Computed values

TlV2Cl8 (space group C2/m) by r2SCAN+U+rVV10 -> net magnetic moment 0.3 μB/atom
Ga2Mn4CN (space group P-3m1) by DFT-r2SCAN -> net magnetic moment 0.0 μB/atom
CrMgAgCl6 (space group P-31c) by r2SCAN+U -> net magnetic moment 0.3 μB/atom
CuAgNa2F6 (space group P21/c) by DFT-r2SCAN -> net magnetic moment 0.0 μB/atom
MgLaSr2 (space group P4mm) by DFT-r2SCAN -> net magnetic moment 0.3 μB/atom
Y3Zn (space group Immm) by DFT-r2SCAN -> net magnetic moment 0.0 μB/atom
Cu3MnTi4 (space group P4/mmm) by DFT-r2SCAN -> net magnetic moment 0.3 μB/atom
CrBa3Sb2O9 (space group P-3m1) by r2SCAN+U -> net magnetic moment 0.2 μB/atom
Pt9Pd2Fe (space group P4/mmm) by DFT-r2SCAN -> net magnetic moment 0.0 μB/atom
Fe9Sc2Y (space group R-3m) by DFT-r2SCAN -> net magnetic moment 1.6 μB/atom
Cr3Mg3O8 (space group R-3m) by r2SCAN+U -> net magnetic moment 0.6 μB/atom
FeNi3Li3O8 (space group P-1) by r2SCAN+U -> net magnetic moment 0.3 μB/atom